Relaxed structures from a DFT study of Hg on Ti's site in TiO2 (P42/mnm)

They can include metastable forms and reference structures, such as a clean host or a free molecule. Learned potentials proposed many of the starting structures, and made any amorphous part.

A periodic cell (HgO96Ti47, charge -2), relaxed in HSE06:
144
Lattice="0 9.1924 8.8595 9.1924 0 -8.8595 0 9.1924 -8.8595" pbc="T T T"
O 7.773 7.806 -14.772
Ti 9.152 9.154 -14.765
O 8.336 5.556 -13.329
O 8.303 10.079 -13.273
Ti 6.924 11.484 -13.282
Ti 9.183 4.589 -11.797
O 7.791 7.785 -11.8
Ti 4.55 9.146 -11.841
O 5.995 10.59 -11.79
O 7.793 12.388 -11.794
Ti 9.157 13.754 -11.843
O 8.289 5.463 -10.336
Ti 6.897 6.979 -10.337
O 5.486 8.282 -10.336
O 3.685 10.083 -10.337
O 8.303 10.08 -10.335
Ti 6.836 11.43 -10.337
O 5.483 12.9 -10.338
O 8.301 14.697 -10.337
Ti 9.185 4.587 -8.875
Ti 4.587 4.663 -8.871
O 3.192 7.789 -8.852
O 7.79 7.786 -8.872
O 5.993 10.591 -8.883
O 7.791 12.39 -8.878
O 6.002 6.003 -8.845
Ti 4.553 9.147 -8.832
Ti 0.026 9.21 -8.848
O 1.406 10.602 -8.846
Ti 9.159 13.755 -8.829
O 7.784 16.975 -8.848
O 7.899 3.302 -8.56
O 8.316 0.879 -7.375
O 5.476 3.72 -7.375
O 3.687 5.5 -7.355
Ti 6.931 6.835 -7.374
Ti 2.3 6.916 -7.37
O 0.902 8.285 -7.357
O 5.478 8.295 -7.395
O 3.697 10.075 -7.395
O 8.303 10.08 -7.4
Ti 2.236 11.521 -7.376
Ti 6.89 11.522 -7.391
O 5.482 12.9 -7.4
O 8.306 14.683 -7.395
Ti 6.815 16.104 -7.383
Ti 6.897 2.338 -7.344
O 8.335 5.556 -7.344
O 5.99 10.588 -5.981
O 7.79 12.387 -5.978
O 3.209 3.177 -5.912
Ti 4.561 4.56 -5.918
O 1.405 6.003 -5.917
O 6.019 5.984 -5.915
O 3.186 7.783 -5.916
O 7.773 7.806 -5.901
Ti 4.617 9.215 -5.94
Ti 9.155 9.161 -5.893
O 1.388 10.615 -5.914
O 3.209 12.37 -5.901
Ti 4.558 13.748 -5.905
O 6.019 15.177 -5.899
O 5.991 1.395 -5.832
O 7.79 3.194 -5.835
O 0.959 3.739 -4.469
O 5.452 8.231 -4.475
O 3.634 10.048 -4.475
Ti 6.933 11.495 -4.47
O 3.688 14.691 -4.457
O 5.483 3.707 -4.413
O 3.704 5.492 -4.429
O 8.307 5.49 -4.418
Ti 2.349 6.913 -4.406
Ti 6.816 6.914 -4.429
O 0.895 8.301 -4.427
O 8.315 10.073 -4.439
Ti 2.315 11.413 -4.429
O 0.894 12.902 -4.418
O 5.475 12.913 -4.438
Ti 6.925 16.025 -4.436
O 5.478 17.485 -4.418
O 5.892 10.49 -3.269
O 7.897 12.495 -3.254
Ti 4.633 4.596 -2.958
O 1.416 6.011 -2.959
O 3.185 7.78 -2.96
O 7.787 7.781 -2.965
O 3.185 12.381 -2.965
Ti 4.613 13.818 -2.963
O 1.401 15.189 -2.957
O 6.005 15.195 -2.967
O 3.192 16.981 -2.962
O 3.189 3.194 -2.941
O 5.997 6.004 -2.945
Ti 0.041 9.193 -2.948
Ti 4.625 9.223 -2.937
O 1.408 10.592 -2.944
Ti 2.382 2.297 -1.475
O 0.866 3.693 -1.477
O 3.701 5.495 -1.475
Ti 2.278 6.873 -1.477
Ti 6.987 6.904 -1.477
O 0.899 8.298 -1.478
O 5.51 8.337 -1.477
O 8.416 9.962 -1.477
O 3.74 10.107 -1.476
Hg 6.886 11.483 -1.477
Ti 2.309 11.586 -1.474
O 0.908 12.897 -1.476
O 5.365 13.013 -1.476
O 3.669 14.727 -1.475
Ti 2.232 16.02 -1.477
O 0.937 17.458 -1.479
O 3.189 3.195 -0.013
Ti 4.595 4.635 -0.004
O 1.414 6.012 0.005
O 5.996 6.005 -0.01
O 3.183 7.782 0.007
Ti 0.005 9.231 0.008
Ti 4.627 9.222 -0.016
O 1.408 10.594 -0.009
O 3.184 12.383 0.012
O 1.4 15.19 0.003
O 5.894 10.488 0.316
O 0.959 3.739 1.516
O 3.704 5.492 1.474
Ti 2.316 6.945 1.451
O 5.451 8.23 1.522
O 0.896 8.301 1.475
O 3.634 10.049 1.522
Ti 2.319 11.416 1.477
O 0.894 12.904 1.465
Ti 0.049 13.839 2.922
Ti 0.048 4.643 2.985
O 1.406 6.002 2.964
O 3.186 7.783 2.963
Ti 4.615 9.212 2.987
O 1.388 10.615 2.961
Ti 2.316 6.895 4.415
O 0.903 8.284 4.401
O 3.697 10.074 4.441
Ti 2.236 11.524 4.424
Ti 0.063 9.178 5.921
O 1.406 10.599 5.892

A periodic cell (HgO96Ti47, charge -1, net moment 1 μB), relaxed in HSE06:
144
Lattice="0 9.1924 8.8595 9.1924 0 -8.8595 0 9.1924 -8.8595" pbc="T T T"
O 7.77 7.809 -14.773
Ti 9.16 9.173 -14.759
O 8.352 5.574 -13.336
Ti 6.973 6.873 -13.294
O 8.304 10.08 -13.275
Ti 6.874 11.448 -13.262
O 7.787 7.785 -11.802
Ti 4.543 9.14 -11.835
O 5.999 10.594 -11.795
O 7.792 12.386 -11.793
Ti 9.162 13.766 -11.848
O 8.294 5.464 -10.342
Ti 6.882 6.97 -10.34
O 5.491 8.289 -10.333
O 3.686 10.082 -10.334
O 8.305 10.081 -10.335
Ti 6.891 11.467 -10.336
O 5.481 12.898 -10.337
O 8.296 14.693 -10.34
Ti 9.191 4.584 -8.893
O 3.196 7.792 -8.862
O 7.792 7.778 -8.866
O 1.408 10.595 -8.853
O 5.996 10.595 -8.879
O 7.791 12.388 -8.877
Ti 4.603 4.657 -8.845
O 5.998 6.004 -8.85
Ti 4.605 9.195 -8.82
O 7.779 16.98 -8.849
Ti 9.155 18.318 -8.84
O 7.83 3.236 -8.681
O 8.307 0.878 -7.372
O 5.478 3.715 -7.372
O 3.701 5.503 -7.367
O 8.308 5.508 -7.364
Ti 2.337 6.945 -7.368
Ti 6.948 6.866 -7.384
O 0.903 8.295 -7.368
O 5.49 8.305 -7.391
O 3.702 10.083 -7.391
O 8.304 10.082 -7.397
Ti 2.228 11.461 -7.377
Ti 6.905 11.536 -7.409
O 5.481 12.897 -7.397
O 8.314 14.689 -7.398
Ti 6.788 16.076 -7.382
Ti 6.838 2.253 -7.337
O 6.001 10.6 -5.963
O 7.802 12.399 -5.978
O 3.213 3.173 -5.915
O 7.786 3.189 -5.85
Ti 9.151 4.533 -5.903
Ti 4.636 4.62 -5.903
O 1.421 6.019 -5.921
O 6.007 5.993 -5.908
O 3.199 7.794 -5.911
O 7.779 7.791 -5.905
Ti 4.657 9.237 -5.906
O 1.399 10.602 -5.908
O 3.196 12.377 -5.904
Ti 4.574 13.775 -5.914
O 6.017 15.17 -5.897
O 5.986 1.388 -5.835
O 0.977 3.757 -4.477
Ti 6.947 11.546 -4.476
Ti 2.297 2.392 -4.429
O 5.486 3.708 -4.415
O 3.705 5.495 -4.429
O 8.3 5.487 -4.421
Ti 2.339 6.898 -4.424
Ti 6.904 6.955 -4.437
O 0.898 8.302 -4.428
O 5.485 8.283 -4.449
O 3.686 10.08 -4.448
O 8.312 10.076 -4.441
Ti 2.356 11.478 -4.43
O 0.889 12.895 -4.422
O 5.479 12.909 -4.44
O 3.689 14.683 -4.445
O 5.47 17.48 -4.416
O 7.921 12.519 -3.286
O 5.958 10.552 -3.132
O 1.425 6.02 -2.963
O 3.198 7.792 -2.953
O 7.788 7.783 -2.962
Ti 0.07 9.219 -2.955
O 3.184 12.384 -2.961
Ti 4.627 13.847 -2.974
O 1.399 15.188 -2.95
O 6.007 15.191 -2.964
O 3.188 16.976 -2.951
O 3.19 3.191 -2.943
Ti 0.013 4.614 -2.946
Ti 4.631 4.602 -2.945
O 5.994 6.007 -2.945
Ti 4.603 9.202 -2.916
O 1.413 10.59 -2.945
Ti 2.319 2.225 -1.484
O 0.863 3.692 -1.483
O 3.696 5.492 -1.477
Ti 6.922 6.836 -1.476
Ti 2.298 6.888 -1.475
O 0.899 8.296 -1.477
O 5.496 8.324 -1.47
O 8.378 10.006 -1.477
O 3.735 10.096 -1.47
Hg 6.893 11.49 -1.477
Ti 2.288 11.578 -1.47
O 0.908 12.899 -1.479
O 5.407 12.972 -1.477
O 3.686 14.702 -1.475
Ti 2.285 16.069 -1.473
O 0.908 17.47 -1.478
O 3.181 3.196 -0.009
Ti 4.523 4.551 -0.003
O 1.4 5.994 0
O 5.999 6.002 -0.012
O 3.17 7.768 0.01
Ti 0.024 9.229 -0.003
Ti 4.583 9.178 -0.005
O 1.403 10.595 -0.01
O 3.191 12.376 0.011
Ti 0.022 13.814 0.029
O 1.405 15.197 -0.003
O 5.87 10.461 0.334
O 0.907 3.705 1.495
O 3.696 5.485 1.476
Ti 2.264 6.898 1.473
O 5.432 8.212 1.524
O 0.893 8.296 1.475
O 3.621 10.036 1.523
Ti 2.354 11.442 1.481
O 0.905 12.916 1.462
Ti 0.058 13.841 2.914
O 1.397 5.993 2.958
O 3.172 7.771 2.968
Ti 4.548 9.14 2.998
Ti 0.023 9.252 2.95
O 1.381 10.614 2.96
Ti 2.245 6.847 4.414
O 0.895 8.287 4.415
O 3.693 10.068 4.444
Ti 0.039 9.175 5.894
O 1.403 10.602 5.895

A periodic cell (HgO96Ti47), relaxed in HSE06:
144
Lattice="0 9.1924 8.8595 9.1924 0 -8.8595 0 9.1924 -8.8595" pbc="T T T"
O 7.781 7.782 -14.76
Ti 9.115 9.207 -14.785
O 8.299 5.482 -13.28
Ti 6.881 6.963 -13.3
O 5.543 8.34 -13.333
O 8.279 10.089 -13.265
Ti 4.54 9.196 -11.87
O 7.778 7.784 -11.797
Ti 9.163 9.211 -11.822
O 6.024 10.618 -11.803
O 7.794 12.392 -11.814
Ti 6.891 6.783 -10.382
O 5.452 8.234 -10.355
O 3.739 10.074 -10.357
Ti 6.995 11.577 -10.355
O 8.296 5.472 -10.338
O 8.3 10.101 -10.322
O 5.501 12.891 -10.324
O 8.346 14.702 -10.323
Ti 4.86 9.235 -8.953
O 7.788 3.207 -8.853
Ti 9.153 4.637 -8.853
O 6.031 5.991 -8.854
O 7.791 7.794 -8.871
Ti 4.58 13.69 -8.878
O 6.014 10.639 -8.834
O 3.215 12.32 -8.831
O 7.803 12.394 -8.845
O 7.768 16.979 -8.839
O 3.176 8.561 -8.219
O 3.513 9.753 -7.476
O 8.271 0.923 -7.353
O 8.305 5.486 -7.396
O 3.724 5.577 -7.39
Ti 6.93 6.908 -7.421
O 5.575 8.31 -7.37
O 8.297 10.099 -7.369
Ti 2.121 11.529 -7.416
Ti 6.969 11.483 -7.351
O 5.513 12.907 -7.383
Ti 6.853 16.037 -7.411
Ti 6.845 2.318 -7.34
O 5.484 3.719 -7.348
O 0.815 8.299 -7.335
O 8.25 14.662 -7.344
Ti 2.205 6.885 -7.188
O 3.222 12.291 -5.958
O 5.998 1.421 -5.91
O 3.171 3.231 -5.914
O 7.782 3.201 -5.916
Ti 4.61 4.725 -5.939
O 5.999 6.018 -5.901
O 7.819 7.767 -5.893
O 1.392 10.586 -5.904
O 5.948 10.592 -5.939
O 7.781 12.38 -5.887
Ti 4.63 13.78 -5.935
O 5.979 15.197 -5.901
Ti 9.14 4.531 -5.844
O 1.388 6.023 -5.832
O 3.217 7.769 -5.769
Ti 4.733 9.092 -5.801
Ti 9.089 13.788 -5.84
O 3.743 0.96 -4.474
Ti 2.366 2.355 -4.474
Ti 2.368 11.449 -4.495
O 0.883 12.85 -4.471
Ti 6.805 2.28 -4.393
O 0.895 3.705 -4.426
O 5.484 3.712 -4.425
O 8.263 5.449 -4.449
O 3.707 5.492 -4.396
Ti 7.009 6.887 -4.446
O 0.885 8.313 -4.394
O 5.526 8.283 -4.399
O 3.722 10.06 -4.429
O 8.275 10.095 -4.447
Ti 6.873 11.474 -4.366
O 5.494 12.877 -4.448
O 3.698 14.646 -4.447
Ti 2.29 6.989 -4.326
O 1.323 15.11 -3.194
O 3.287 17.081 -3.23
Ti 4.594 4.61 -2.988
O 7.795 7.772 -2.956
O 5.984 10.594 -2.957
O 3.194 12.373 -2.97
O 7.777 12.372 -2.963
Ti 4.554 13.752 -2.989
O 6.012 15.183 -2.97
O 3.193 3.189 -2.943
Ti 0.116 4.59 -2.939
O 1.4 5.99 -2.919
O 6.011 5.99 -2.931
O 3.203 7.799 -2.904
Ti 4.603 9.235 -2.872
O 1.406 10.598 -2.938
Ti 0.081 13.799 -2.921
Ti 2.306 2.236 -1.496
O 0.901 3.696 -1.474
O 3.698 5.471 -1.456
Ti 6.854 6.877 -1.51
O 0.888 8.301 -1.464
O 5.503 8.308 -1.476
O 3.709 10.101 -1.471
O 8.241 10.107 -1.475
Ti 2.25 11.46 -1.501
O 0.929 12.93 -1.456
O 5.508 12.859 -1.471
O 3.823 14.613 -1.476
O 0.792 17.607 -1.459
Ti 2.357 6.884 -1.393
Ti 6.943 11.536 -1.444
Hg 2.376 16.175 -1.386
O 1.366 1.421 -0.018
O 1.396 5.992 -0.002
O 6.001 5.997 -0.003
O 3.201 7.787 -0.007
Ti 0.018 9.133 -0.026
Ti 9.101 9.159 -0.012
O 1.409 10.611 -0.01
O 5.992 10.608 0.014
O 3.192 12.399 0.017
Ti 4.604 13.73 -0.036
Ti 0.028 13.867 0.034
Ti 4.62 9.24 0.051
O 1.351 15.161 0.287
O 0.878 3.688 1.465
O 3.691 5.461 1.475
Ti 2.306 6.839 1.511
O 0.892 8.311 1.472
O 5.492 8.305 1.47
O 3.715 10.091 1.469
Ti 2.233 11.576 1.454
O 0.868 12.868 1.508
O 1.394 5.996 2.901
O 3.203 7.795 2.896
Ti 0.056 9.229 2.942
Ti 4.55 9.168 2.922
O 1.42 10.597 2.965
Ti 2.268 6.872 4.419
O 0.882 8.318 4.431
Ti 0.008 9.238 5.893
O 1.412 10.596 5.905

A periodic cell (HgO96Ti47, charge +2), relaxed in HSE06:
144
Lattice="0 9.1924 8.8595 9.1924 0 -8.8595 0 9.1924 -8.8595" pbc="T T T"
O 7.797 7.714 -14.713
O 5.509 8.284 -13.289
O 8.314 10.123 -13.16
Ti 6.985 11.61 -13.162
O 7.781 7.77 -11.785
Ti 4.656 9.127 -11.824
O 6.021 10.629 -11.815
O 7.796 12.421 -11.781
Ti 9.099 9.165 -11.695
O 8.293 5.479 -10.324
Ti 6.885 6.864 -10.302
O 5.483 8.306 -10.332
O 3.694 10.081 -10.348
O 8.279 10.087 -10.291
Ti 6.828 11.464 -10.275
O 5.474 12.89 -10.329
O 8.32 14.705 -10.34
O 7.849 3.163 -8.868
O 3.15 7.82 -8.855
O 7.768 7.785 -8.852
Ti 4.508 9.229 -8.869
O 7.775 12.393 -8.861
Ti 9.132 13.751 -8.876
O 6.019 15.186 -8.862
Hg 9.125 0.053 -8.819
O 5.978 5.998 -8.846
O 5.983 10.601 -8.85
Ti 6.877 2.593 -7.443
O 5.434 3.726 -7.357
O 3.667 5.521 -7.383
O 8.3 5.495 -7.399
Ti 2.286 6.818 -7.4
Ti 6.844 6.995 -7.4
O 5.462 8.3 -7.385
O 3.68 10.091 -7.381
O 8.302 10.089 -7.382
Ti 2.282 11.571 -7.355
O 5.482 12.885 -7.388
O 8.291 14.672 -7.377
O 0.792 8.373 -7.283
Ti 6.865 11.461 -7.34
Ti 6.952 16.046 -7.29
O 7.515 0.887 -6.739
O 6.328 1.22 -5.996
O 3.18 3.212 -5.91
O 7.761 3.292 -5.882
Ti 4.638 4.655 -5.852
Ti 9.167 4.661 -5.918
O 1.378 6.02 -5.904
O 5.98 6 -5.898
O 3.147 7.806 -5.905
O 7.775 7.793 -5.914
Ti 4.485 9.155 -5.9
O 1.312 10.615 -5.903
O 6.003 10.604 -5.91
O 3.176 12.365 -5.894
O 7.788 12.376 -5.91
Ti 4.601 13.716 -5.896
O 5.994 15.17 -5.9
Ti 0.008 9.171 -5.692
O 3.788 0.927 -4.488
O 8.307 10.079 -4.468
O 0.9 3.705 -4.435
O 5.477 3.682 -4.446
O 3.687 5.494 -4.414
O 8.316 5.532 -4.419
Ti 2.283 6.811 -4.414
Ti 6.95 6.908 -4.449
O 0.859 8.301 -4.375
O 5.469 8.307 -4.43
O 3.68 10.077 -4.425
Ti 6.945 11.421 -4.447
Ti 2.188 11.495 -4.397
O 0.876 12.884 -4.426
O 5.487 12.878 -4.431
O 3.717 14.654 -4.447
O 8.289 14.651 -4.416
Ti 2.335 16.014 -4.42
Ti 6.909 15.978 -4.388
O 3.198 3.189 -2.95
Ti 0.033 4.556 -2.96
O 1.401 6.01 -2.955
O 3.182 7.794 -2.957
O 7.765 7.791 -2.962
Ti 4.591 9.181 -2.998
O 6.004 10.596 -2.954
O 3.181 12.381 -2.954
O 7.793 12.367 -2.958
Ti 4.591 13.727 -2.978
O 1.468 15.133 -2.996
O 3.258 16.954 -3.014
Ti 4.599 4.607 -2.892
O 5.999 5.993 -2.949
O 1.406 10.595 -2.921
Ti 0.072 13.832 -2.909
O 5.989 15.17 -2.931
O 0.999 17.374 -1.766
Ti 2.337 2.354 -1.502
O 0.909 3.714 -1.489
O 3.714 5.492 -1.477
Ti 6.866 6.931 -1.544
Ti 2.336 6.987 -1.477
O 5.49 8.301 -1.48
O 3.708 10.095 -1.466
O 8.289 10.086 -1.546
Ti 2.332 11.432 -1.477
Ti 6.846 11.51 -1.528
O 0.892 12.911 -1.462
O 5.49 12.897 -1.463
O 3.707 14.671 -1.484
Ti 2.298 16.139 -1.473
O 0.898 8.302 -1.441
O 1.341 1.428 0.022
O 3.147 3.152 0
Ti 0.031 4.675 -0.008
Ti 4.673 4.7 0.026
O 1.419 5.999 -0.007
O 3.188 7.786 0.002
O 7.762 7.814 0.022
Ti 4.689 9.266 0.014
O 1.414 10.595 0.015
O 6.01 10.641 -0.01
O 3.197 12.396 0.008
Ti 4.524 13.857 -0.047
O 1.39 15.242 -0.001
Ti 0.043 9.234 0.057
Ti 2.309 6.851 1.438
O 0.895 3.728 1.49
O 3.702 5.476 1.474
O 0.898 8.289 1.475
O 5.486 8.27 1.457
O 3.762 10.104 1.499
Ti 2.361 11.529 1.481
O 0.9 12.9 1.478
O 1.421 6.001 2.941
O 3.219 7.762 2.935
Ti 4.554 9.026 2.925
Ti 0.05 9.197 2.943
O 1.431 10.583 2.95
Ti 0.025 13.719 2.955
O 0.912 8.276 4.374
Ti 2.389 11.42 4.397
Ti 0.119 9.183 5.848
O 1.427 10.588 5.871

A periodic cell (HgO96Ti47, charge +2), relaxed in HSE06:
144
Lattice="0 9.1924 8.8595 9.1924 0 -8.8595 0 9.1924 -8.8595" pbc="T T T"
O 7.757 7.799 -14.747
Ti 9.083 9.156 -14.736
O 8.275 10.096 -13.264
Ti 4.617 9.251 -11.853
O 7.776 7.791 -11.801
Ti 9.124 9.15 -11.796
O 6.005 10.594 -11.801
O 7.776 12.38 -11.818
Ti 6.911 6.805 -10.365
Ti 6.96 11.564 -10.37
O 8.297 5.473 -10.345
O 5.46 8.24 -10.346
O 3.746 10.078 -10.349
O 8.297 10.108 -10.324
O 5.503 12.888 -10.329
O 8.349 14.699 -10.336
O 7.777 3.193 -8.864
Ti 9.125 4.594 -8.865
O 7.795 7.795 -8.877
Ti 4.887 9.214 -8.917
O 7.82 12.419 -8.861
Ti 4.594 13.714 -8.872
Ti 9.129 13.784 -8.854
O 6.006 15.186 -8.862
Ti 4.653 4.588 -8.845
O 6.026 6.003 -8.85
O 6.023 10.653 -8.836
O 3.212 12.327 -8.836
Ti 9.131 18.329 -8.782
O 3.179 8.578 -8.217
O 3.521 9.765 -7.475
O 8.272 0.898 -7.377
Ti 6.817 2.284 -7.36
O 5.473 3.721 -7.371
O 8.3 5.476 -7.399
O 3.726 5.582 -7.375
Ti 6.983 6.953 -7.419
O 5.588 8.327 -7.359
O 8.296 10.105 -7.374
Ti 2.125 11.525 -7.422
O 5.51 12.905 -7.388
O 8.315 14.704 -7.38
Ti 6.826 16.042 -7.414
O 0.817 8.291 -7.324
Ti 6.923 11.472 -7.313
Ti 2.269 6.89 -7.17
O 3.225 12.3 -5.962
Ti 4.514 13.718 -5.958
O 5.986 1.408 -5.907
O 3.187 3.212 -5.905
O 7.761 3.178 -5.926
Ti 9.138 4.542 -5.868
Ti 4.635 4.737 -5.895
O 1.407 6.034 -5.856
O 5.996 6.019 -5.897
O 7.826 7.769 -5.891
O 1.392 10.58 -5.909
O 5.969 10.613 -5.929
O 7.796 12.395 -5.894
Ti 9.118 13.801 -5.871
O 6 15.185 -5.914
O 3.228 7.778 -5.782
Ti 4.71 9.097 -5.772
Ti 2.344 2.362 -4.46
O 8.243 5.429 -4.467
Ti 2.257 11.405 -4.463
O 0.862 12.825 -4.489
O 3.694 14.657 -4.463
Ti 2.27 15.991 -4.475
Ti 6.854 16.043 -4.459
Ti 6.851 2.297 -4.446
O 0.903 3.716 -4.435
O 5.49 3.713 -4.425
O 3.705 5.495 -4.397
Ti 6.996 6.872 -4.442
O 0.879 8.308 -4.401
O 5.531 8.292 -4.394
O 3.73 10.064 -4.429
O 8.296 10.092 -4.426
Ti 6.895 11.501 -4.356
O 5.488 12.887 -4.425
O 8.3 14.683 -4.437
O 5.468 17.484 -4.438
Ti 2.287 6.973 -4.306
O 1.29 15.082 -3.247
Ti 4.607 4.609 -2.973
O 7.814 7.768 -2.956
O 3.189 12.396 -2.964
O 7.786 12.376 -2.956
Ti 4.598 13.716 -3.001
O 6.008 15.181 -2.964
O 3.194 16.99 -3.023
O 3.2 3.184 -2.949
Ti 0.098 4.557 -2.927
O 1.402 6 -2.924
O 6.012 5.996 -2.933
O 3.199 7.802 -2.911
Ti 4.584 9.24 -2.87
O 1.42 10.605 -2.946
O 6 10.607 -2.949
Ti 0.046 13.787 -2.931
Ti 2.354 2.211 -1.483
O 0.895 3.704 -1.479
O 3.697 5.474 -1.46
Ti 6.867 6.927 -1.518
O 0.887 8.313 -1.467
O 5.499 8.31 -1.477
O 3.707 10.103 -1.467
O 8.295 10.068 -1.472
Ti 2.29 11.517 -1.507
O 0.926 12.934 -1.47
O 5.456 12.934 -1.473
O 3.733 14.736 -1.455
O 0.912 17.521 -1.452
Ti 2.335 6.852 -1.407
Ti 6.984 11.423 -1.442
Hg 2.352 16.154 -1.435
O 1.374 1.412 -0.02
O 1.394 5.996 -0.002
O 3.194 7.786 -0.004
O 7.777 7.794 0.008
Ti 0.061 9.226 -0.035
O 1.404 10.624 -0.004
O 5.991 10.605 -0.006
O 3.199 12.407 0.006
Ti 4.569 9.212 0.059
O 1.483 15.295 0.103
O 0.867 3.678 1.459
O 3.688 5.462 1.472
Ti 2.27 6.866 1.477
O 0.899 8.313 1.469
O 5.479 8.297 1.473
O 3.708 10.088 1.473
Ti 2.288 11.601 1.456
O 0.914 12.941 1.474
O 1.382 5.982 2.897
O 3.184 7.781 2.912
Ti 0.074 9.247 2.916
Ti 4.531 9.13 2.953
O 1.407 10.615 2.953
O 0.9 8.32 4.419
O 3.704 10.085 4.426
Ti 0.05 9.229 5.824
O 1.409 10.596 5.907

A periodic cell (HgO96Ti47, charge +1, net moment 1 μB), relaxed in HSE06:
144
Lattice="0 9.1924 8.8595 9.1924 0 -8.8595 0 9.1924 -8.8595" pbc="T T T"
O 7.767 7.791 -14.754
Ti 9.091 9.17 -14.767
O 8.277 10.091 -13.266
Ti 4.574 9.215 -11.862
O 7.779 7.789 -11.799
Ti 9.119 9.163 -11.815
O 6.015 10.603 -11.802
O 7.785 12.386 -11.817
Ti 6.902 6.795 -10.377
O 3.748 10.081 -10.355
Ti 6.991 11.569 -10.352
O 8.299 5.474 -10.343
O 5.459 8.238 -10.35
O 8.302 10.106 -10.324
O 5.504 12.891 -10.327
O 8.351 14.702 -10.33
O 7.783 3.202 -8.858
Ti 9.144 4.616 -8.861
O 6.033 5.997 -8.853
O 7.797 7.796 -8.874
Ti 4.879 9.223 -8.933
O 7.818 12.412 -8.855
Ti 4.618 13.717 -8.883
O 6.001 15.186 -8.862
O 6.023 10.649 -8.836
O 3.214 12.325 -8.835
Ti 9.175 13.837 -8.844
O 3.179 8.573 -8.224
O 3.518 9.76 -7.48
O 8.27 0.913 -7.364
O 5.48 3.719 -7.359
O 8.305 5.482 -7.397
O 3.728 5.58 -7.387
Ti 6.964 6.934 -7.426
O 5.583 8.32 -7.367
O 8.3 10.104 -7.371
Ti 2.124 11.526 -7.425
O 5.512 12.907 -7.386
O 8.288 14.687 -7.367
Ti 6.835 16.043 -7.415
Ti 6.838 2.297 -7.344
O 0.816 8.298 -7.335
Ti 6.955 11.467 -7.327
Ti 2.234 6.892 -7.187
O 3.225 12.298 -5.959
O 5.99 1.412 -5.906
O 3.18 3.22 -5.909
O 7.772 3.189 -5.921
Ti 9.131 4.53 -5.86
Ti 4.626 4.734 -5.928
O 1.399 6.031 -5.853
O 5.998 6.02 -5.9
O 7.824 7.769 -5.893
O 1.394 10.582 -5.909
O 5.961 10.604 -5.939
O 7.792 12.391 -5.892
Ti 4.546 13.712 -5.949
Ti 9.107 13.793 -5.859
O 5.992 15.192 -5.909
O 3.224 7.774 -5.781
Ti 4.718 9.094 -5.787
Ti 2.351 2.358 -4.47
O 8.252 5.438 -4.459
Ti 2.285 11.408 -4.471
O 0.871 12.833 -4.481
O 3.697 14.651 -4.451
Ti 6.852 16.068 -4.464
O 5.499 17.503 -4.454
O 3.721 0.921 -4.45
Ti 6.816 2.281 -4.407
O 0.902 3.714 -4.433
O 5.488 3.712 -4.426
O 3.707 5.495 -4.4
Ti 7.002 6.877 -4.447
O 0.882 8.31 -4.401
O 5.529 8.29 -4.398
O 3.725 10.061 -4.432
O 8.285 10.097 -4.437
Ti 6.884 11.493 -4.357
O 5.491 12.883 -4.438
O 8.3 14.681 -4.432
Ti 2.289 6.984 -4.319
O 1.303 15.091 -3.228
O 3.24 17.033 -3.107
Ti 4.604 4.617 -2.989
O 7.8 7.771 -2.957
O 5.99 10.602 -2.954
O 3.194 12.383 -2.966
O 7.783 12.378 -2.962
Ti 4.551 13.738 -3.008
O 6.014 15.18 -2.966
O 3.198 3.189 -2.947
Ti 0.108 4.572 -2.931
O 1.403 5.997 -2.924
O 6.012 5.995 -2.933
O 3.202 7.801 -2.91
Ti 4.593 9.242 -2.875
O 1.417 10.603 -2.946
Ti 0.059 13.786 -2.929
Ti 2.358 2.239 -1.482
O 0.901 3.705 -1.478
O 3.699 5.474 -1.458
Ti 6.868 6.925 -1.525
O 0.891 8.307 -1.466
O 5.501 8.31 -1.479
O 3.707 10.101 -1.469
O 8.266 10.095 -1.475
Ti 2.269 11.49 -1.502
O 0.928 12.931 -1.466
O 5.496 12.889 -1.471
O 3.789 14.66 -1.467
O 0.836 17.573 -1.455
Ti 2.349 6.866 -1.403
Ti 6.933 11.505 -1.435
Hg 2.348 16.15 -1.42
O 1.372 1.422 -0.021
O 1.397 5.995 -0.001
O 3.2 7.787 -0.006
O 7.768 7.793 0.014
Ti 0.055 9.174 -0.031
Ti 9.117 9.157 0.02
O 1.408 10.619 -0.007
O 5.99 10.608 0.003
O 3.199 12.401 0.011
Ti 4.635 13.756 -0.017
Ti 4.585 9.226 0.055
O 1.415 15.223 0.187
O 0.874 3.684 1.462
O 3.689 5.463 1.475
Ti 2.3 6.838 1.497
O 0.898 8.314 1.472
O 5.484 8.3 1.471
O 3.711 10.088 1.472
Ti 2.264 11.592 1.455
O 0.895 12.909 1.489
O 1.389 5.992 2.901
O 3.194 7.788 2.91
Ti 4.544 9.146 2.94
Ti 0.068 9.23 2.932
O 1.414 10.609 2.96
Ti 2.251 6.854 4.404
O 0.892 8.322 4.428
Ti 0.031 9.271 5.873
O 1.41 10.601 5.906
